Task: estimate the G0W0@r2SCAN + r2SCAN relaxation energies result for Sb_Mg in ordered Mg0.125Zn0.875Se (space group F-43m, no. 216) (alloy with an ordered atomic arrangement) (remark: the host's gap may be too narrow; not converged with the cell's size; not checked against measurements).
Answer: (+2/+1) thermodynamic transition level above the valence band edge 0.68 eV and (+1/0) thermodynamic transition level above the valence band edge 2.30 eV